{"formula": "TaMoC2", "sg": "P4/mmm", "xc": "r2SCAN", "bulk modulus B0 [GPa]": 342}